DFT results

crystal; symmetry; case; method; remark; result
amorphous mixed oxide of indium, gallium and zinc in the atomic proportions 5:1:3; -; 24 Zn atoms, quenched structure 3, no defects; r²SCAN; "not checked against measurements; a learned potential made the glass"; "mean initial-state Zn 1s BE shift of the 20 atoms with 4 O nearest neighbors (vs. the overall Zn mean) 0.05 eV; mean initial-state Zn 1s BE shift of the 4 atoms with 5 O nearest neighbors (vs. the overall Zn mean) -0.24 eV"
molybdenum; Im-3m; (112) coherent twin boundary, εzz = +3% (z ∥ plane normal), enthalpy at the corresponding fixed σzz; LDA on r2SCAN geometries; not checked against measurements; planar fault energy 497 mJ/m²
F⁻-mediated splitting of Si(CH2SiH3)(OH)2-NHSiH3 (SiCN model cluster) at its Si–N bond under aqueous conditions; -; 3 extra explicit H2O, [etchant] = 1 M, associative pathway; ωB97M-V/SMD//B3LYP-D4; this method missed its lab check; electronic energy of the exit-channel complex relative to the separated-reactant asymptote -67.8 kJ mol⁻¹
AlIr; Pm-3m; freestanding 4.02 nm thick membrane with (110) surface orientation, made, number of atomic layers N = 19; r²SCAN; -; density of states at the Fermi level 0.202 states/(eV atom)
metal-ferroelectric-metal stack of (001)-oriented P4mm BaTiO3 and Cr(001) electrodes at zero bias; -; 17 cation planes thick, ending in BaO, bcc Cr strained to fit the film, abrupt single-domain model, polarity named as it started, at the interface that the polarization points toward; r2SCAN+rVV10; "not checked against measurements; the film lost most of its polarization as it relaxed"; "N_contacts/A for O(film)–Cr(electrode) 6.4 per nm²; shortest distance from a film oxygen atom to an electrode chromium atom 1.75 Å; average O(film)–Cr(electrode) bond length 1.75 Å; N_contacts/A for Ba(film)–Cr(electrode) 31.8 per nm²; shortest distance from a film barium atom to an electrode chromium atom 2.75 Å; average Ba(film)–Cr(electrode) bond length 3.48 Å"
reaction SiH2(NSi2H6)(g) → SiH(NSi2H6)(g) + H(g); -; -; PBE0-D3(BJ)//ωB97X-D3(BJ); not checked against measurements; bond dissociation energy at 0 K 2.39 eV
the gas-phase dissociative electron attachment e⁻ + Si(O)HMe → Si(O)H⁻ + CH3; -; -; r2SCAN-D4//ωB97X-D3(BJ); not checked against measurements; thermochemical reaction threshold ΔE(0 K) 1.50 eV
zinc blende aluminum arsenide; -; strontium-on-aluminum substitution; DD-RSH-CAM; -; "Sr–As nearest-neighbour bond length for charge +1 2.92 Å; Sr displacement from the ideal lattice site, charge state +1 1.14 Å; Sr–As nearest-neighbour bond length for charge 0 2.82 Å; Sr displacement from the ideal lattice site, charge state 0 0.90 Å; Sr–As nearest-neighbour bond length for charge -1 2.78 Å; Sr displacement from the ideal lattice site, charge state -1 0.43 Å"